LDA predicts that monoclinic HfO8Ti2V (space group Cm) has a net moment of 0.08 μB/atom. PBEsol predicts that the (100) surface of FeNbO4 (space group Cmmm) (13.0 Å film) (remark: not the ground state) has a net moment of 0.73 μB/atom. PBEsol predicts that rhombohedral Ni2O6SnTi (space group R3) has a net moment of 0.40 μB/atom. r2SCAN gives hexagonal FeGe (space group P6/mmm) a net moment of 1.03 μB/atom. When FeGe (B20, P213) is measured, the saturation moment per atom is 0.5 μB (bulk, field-saturated helimagnet). r2SCAN predicts that monoclinic HfNb2O8V (space group P2/m) has a net moment of 0.25 μB/atom. PW91 predicts that a (110)-oriented tetragonal FeMnNiPd surface (space group P4mm) (5.7 Å film) has a net moment of 2.00 μB/atom. PBEsol predicts that a (110)-oriented orthorhombic Co3La2 surface (space group Cmce) (8.5 Å film) has a net moment of 0.35 μB/atom. RPBE predicts that a (111)-oriented L12 AlCo3 surface (4.1 Å film) has a net moment of 1.09 μB/atom.